Computed values

At the DFT-r2SCAN level, orthorhombic CaRh2O4 (No. 62) shows an E_form of -1.67 eV per atom.